rev-vdW-DF2 predicts that a freestanding sheet of matlockite-type BiOBr (2-layer) has a VBM depth below vacuum of 7.32 eV. As measured, BiOBr (P4/nmm) has an ionisation energy of 5.94 eV (as-prepared powder, UPS).
HISS predicts that TaPd₉Zn₂ in P4/mmm, No. 123 has a density of states within about 0.4 eV of the Fermi energy of 0.425 states/eV per atom.
r²SCAN+rVV10 gives the (100) ordered GaAs₀.₄Sb₀.₆ surface in I-4m2, No. 119 (8.4 Å slab) a calculated bandgap energy of 0.72 eV.
MACE-MPA-0 (machine-learned potential) predicts that neutral antisite Te on the Se sublattice (site 1 of 2) in PtSeTe in P-3m1, No. 164 (vs. pure elements, 36 atoms/cell) (remark: doubtful: it includes the strain energy of another functional's geometry) has an E_f of 0.08 eV.
HSE06 hybrid DFT gives Sn substituting for Al (next to 8 Al, 2 Mo and 2 Nb) in TaNbMoAl9 in Fmm2 (1 in 27) a density of states within about 0.4 eV of the Fermi energy of 0.293 states/eV per atom.
BLYP+SOC gives MnFe₃Ni₂ in C2/m, No. 12 (remark: doubtful) a magnetic moment per atom of 0.85 μB per atom.
r2SCAN meta-GGA gives Pb substituting for Ta (site 2 of 5) in Ta11Nb in Cmmm (3.03% Pb) a density of states within about 0.4 eV of the Fermi energy of 1.109 states/eV per atom.
MACE-MPA-0 (machine-learned potential) gives La₂AgCu in Pmc2₁, No. 26 a G_VRH of 13.28 GPa, a Young's modulus (Voigt–Reuss–Hill average) of 36.31 GPa, a Poisson's ratio νH in the Hill approximation of 0.367, a speed of sound (longitudinal, polycrystalline) of 3.021 km s⁻¹, a polycrystalline transverse sound velocity of 1.384 km s⁻¹ and a Debye temperature from elastic wave velocities of 155.0 K.